Calculated properties

ωB97X-D3(BJ) run on gaseous CuCp(NMe3)⁺, doublet, cation of: (cyclopentadienyl)(trimethylamine)copper finished: vibrational zero-point energy = 5.616 eV
binary-encounter-Bethe (BEB) theory on Hartree-Fock orbitals with an ωB97M-V threshold run on gaseous InEt2(hmds), name: (bis(trimethylsilyl)amido)diethylindium (INCA-1) (remark: not checked against measurements) finished: 8 eV total electron ionisation (EI) cross-section = 0.0124 Å², 10 eV total electron ionisation (EI) cross-section = 0.433 Å², 12 eV total electron ionisation (EI) cross-section = 1.44 Å², 15 eV total electron ionisation (EI) cross-section = 4.68 Å², 20 eV total electron ionisation (EI) cross-section = 13.9 Å², 30 eV total electron ionisation (EI) cross-section = 27.1 Å²
r2SCAN run on a-In-Ga-O (cation ratio In:Ga = 2:1), O atom (bonded to 2 In and 1 Ga at 1.89 to 2.16 Å), undefected host, quenched structure no. 2 (remark: such values missed their lab check; a learned potential made the glass) finished: C_Q (e²qQ/h) of ¹⁷O = 4.95 MHz, quadrupole asymmetry parameter η = 0.25
r2SCAN run on amorphous indium gallium zinc oxide with an atomic ratio of In:Ga:Zn = 5:1:3, O atom (bonded to 1 In, 1 Ga and 2 Zn; 3.24 Å from the defect) at interstitial H (charge -1; as H on metal; nearest metals Zn at 1.7 Å, Zn at 1.8 Å, Zn at 1.9 Å, In at 3.3 Å and In at 3.3 Å) (remark: not checked against measurements; a learned potential made the glass; usually not the lowest form at this charge; without the cell's charged background, about 0.2 eV higher per unit of positive charge; with the core hole its sign may differ) finished: initial-state O 1s core-level binding energy shift relative to the O average in the defect-free film = 0.49 eV, initial-state chemical shift of the O 1s XPS binding energy from the same atom's defect-free value = 0.08 eV
ωB97X-D3(BJ) run on gaseous IrF2, name: iridium difluoride finished: centre-to-ligand Ir–F distance = 1.850 angstrom, θ(F–Ir–F) = 180 degrees
RPBE ΔSCF on r2SCAN+rVV10 geometries run on bare Cu(111), F atom (bonded to Al, and to Cu of the surface; one of 2 alike) of intact adsorbed AlF3, coverage 1.14 per nm² (remark: not checked against measurements) finished: BE(F 1s) + Φ(adsorbate-free surface) − BE(F 1s, F bonded to Al in AlF3 gas) = -4.17 eV
r2SCAN on r2SCAN+rVV10 geometries run on bare Rh(111), C atom (bonded to 3 H and C) of intact adsorbed EtCOOH, coverage 1.01 per nm² (remark: the hole is probably overscreened in this small cell; a charge-transfer final state, so the main line may lie higher) finished: Bader atomic charge q(C) in the core-hole final state, hole charge counted = -1.12 e, number of electrons gained by the adsorbate on core-hole formation from Bader analysis, which overestimates the charge transfer = 0.41
PBE0-D3(BJ)/SMD//B3LYP-D4 with no outer waters run on aqueous equilibrium [MnCl3(H2O)2]⁻ + Cl⁻ ⇌ [MnCl4]²⁻ + 2 H2O (remark: the same calculation in ωB97M-V/SMD missed its lab check; the method's mean absolute error on like measurements is 8.8 log units) finished: log10 of the complex formation constant at 25 °C = 6.7
r2SCAN+rVV10 run on 2,2,6,6-tetramethyl-3,5-heptanedione (enol) adsorbed on 4H-SiC(0001), with one OH on each top Si atom, coverage 0.56 per nm², intact (remark: an idealized termination) finished: E_def(surface) = 0.07 eV, deformation energy of the adsorbate = 0.07 eV, interaction energy between the deformed adsorbate and the deformed surface = -0.91 eV, adsorption energy contribution from nonlocal vdW correlation = -0.56 eV
r2SCAN+rVV10//rev-vdW-DF2 run on Ru(dmbd) adsorbed on Al-terminated RuAl(100), dmbd: 2,3-dimethylbutadiene (remark: the same calculation in rev-vdW-DF2 missed its lab check) finished: formation energy E_f with respect to solid ruthenium and gaseous CH4 and H2 = 5.35 eV
BEEF-vdW on rev-vdW-DF2 geometries run on clean GaN(10-10) surface, ordered monolayer of the thiol C18H38S (R-SH → RS* + H*, R = octadecyl, H* on a surface anion), surface density 3.04 molecules per nm², 1 in each cell (remark: this kind of calculation missed its lab check; such changes were mostly too negative) finished: work function shift ΔΦ on coating (vacuum-level step, excluding band bending) = -0.11 eV
HSE06 on r2SCAN geometries run on a-InGaZnO4 (cooling rate 3 K/ps), Ga atom (bonded to 5 O; 3.67 Å from the defect) at an O vacancy (charge 0; the missing O was bonded to 1 In, 1 Ga and 1 Zn; nearest metals Ga at 1.5 Å, Zn at 1.8 Å, In at 1.8 Å, In at 3.4 Å and Zn at 3.4 Å) (remark: such values missed their lab check; a learned potential made the glass) finished: ⁷¹Ga NMR quadrupolar coupling parameter C_Q = -13.0 MHz
HSE06 run on an O vacancy with added 2 H near the interface of amorphous HfO2 on amorphous InGaZn4O7, 0.6 Å into the amorphous InGaZn4O7 from interface 1 (remark: one site in one model; a nearby site is lower; a lower state of another sort isn't counted; includes a wider rearrangement of the stack; a lower structure may be missing; not checked against measurements) finished: binding energy of 2 H relative to free atoms (positive = bound), in charge state +2 before and after = 5.18 eV, energy released on binding 2 free H atoms, for EF = E_CBM of amorphous InGaZn4O7 = 5.18 eV
RPBE//r2SCAN+rVV10 run on rearranged form of bare C54-TiSi2(001), after adsorbing 0.6 Cl per nm², reaction 1/2 Cl2(g) → Cl(surface), 1.57 nm² cell (remark: not checked against measurements; a rebuilt layer, which a real surface needn't reach) finished: coverage-averaged reaction energy, 0 → this coverage = -2.04 eV
HSE06 run on trigonal yttrium oxyfluoride, antimony substituting for yttrium (Sb(Y)) (remark: the host's gap may be too narrow) finished: trap level Et − Ev (2+/0) = 2.47 eV, trap depth Ec − Et (2+/0) = 4.16 eV
LAK on r2SCAN geometries run on amorphous indium gallium zinc oxide with an atomic ratio of In:Ga:Zn = 1:1:4, O atom (bonded to 1 In and 3 Zn; 4.00 Å from the defect) at an O vacancy holding two H (charge +2; as one H on metal and a hydroxyl; the missing O was bonded to 2 Ga and 1 Zn; nearest metals Ga at 1.8 Å, Zn at 1.9 Å, Ga at 2.0 Å, Ga at 3.2 Å and Ga at 3.4 Å) (remark: such values missed their lab check; a learned potential made the glass) finished: C_Q (e²qQ/h) of ¹⁷O = 1.71 MHz